With PET-MAD-S 1.6 (machine-learned potential), we obtain for In2Al5P7 [R3m, No. 160] a frequency of the lowest Γ-point optical mode (negative values denote imaginary frequencies) of 37.83 1/cm, an average lattice thermal conductivity at 300 K of 31.33 W/(m·K), a κph(300 K) perpendicular to the c axis of 39.95 W/(m·K), a lattice thermal conductivity parallel to c (300 K) of 14.09 W/(m·K) and a direction-averaged lattice contribution to the thermal conductivity at 300 K with every element isotopically pure of 31.38 W/(m·K).
With DFT (PBEsol), we obtain for TaMo2N [C2/m, No. 12] (remark: without LO-TO splitting) a highest optical phonon frequency at Γ of 670 1/cm.
Calculations on SnPtTe4 [Imma, No. 74] with DFT (r2SCAN) yield an E_f of -0.3 eV per atom.
With rVV10, we obtain for NOF (nitrosyl fluoride) [P2_12_12_1, No. 19] (at 3 GPa) (remark: doubtful: the cells may differ in a second way, such as a distortion that only some of them made, so their differences needn't come from the stated change; without LO-TO splitting) a highest optical phonon frequency at Γ of 2050 1/cm.
Calculations on Sr2ScTaO6 [P4/mmm] with DFT (LDA) yield an E_f of -3.6 eV per atom.
With DFT (r2SCAN), we obtain for Y3PdHg2 [P-3m1, No. 164] (remark: without LO-TO splitting) a highest optical phonon frequency at Γ of 153 1/cm.
With DFT (r2SCAN), we obtain for TaRhCo4 [F-43m, No. 216] (remark: doubtful; without LO-TO splitting) a highest optical phonon frequency at Γ of 352 1/cm.
Calculations on Li2O (lithia) [Fm-3m, No. 225] (+4.5% uniaxial strain along [001]) with BLYP yield a computed lowest direct band-gap energy E_dir of 5.135 eV.
With DFT (r2SCAN), we obtain for BaPdBi2O6 [R3] a density ρ of 7.617 g cm⁻³, an average nearest-neighbor distance of 2.113 Å, a lattice parameter along the a axis of 5.787 Å, a c-axis lattice parameter of 17.09 Å and an average of the 6 shortest interatomic distances from the Ba site of 2.762 Å.
Calculations on Mg2SnPbS2Se2 [Cm] (+2% uniaxial strain along [001]) with PBE0-1/3 yield a computed lowest direct band-gap energy E_dir of 2.908 eV.
Calculations on Ga6N5P [P31m, No. 157] with DFT (r2SCAN) yield a hole conductivity effective mass (directional harmonic mean) of 0.440 m_e.
Calculations on Hf2P2TeSe [Imm2] with DFT (r2SCAN) yield a volume of 20 Å³/atom.
Calculations on BaCd2O3 [P-3m1, No. 164] with DFT (r2SCAN) yield an E_f of -1.7 eV per atom.
With DFT (PBEsol), we obtain for Ru5Al2 [R-3m] (on the lattice of Fe5Al2) a frequency of the lowest Γ-point optical mode (negative values denote imaginary frequencies) of 104.5 1/cm.
With DFT (r2SCAN), we obtain for Hf2SnGeO8 [Cmm2, No. 35] a hole conductivity effective mass (directional harmonic mean) of 1.889 m_e.
With hybrid DFT (HSE06), we obtain for Cs2AuF [R-3m, No. 166] a volume of 37 Å³/atom.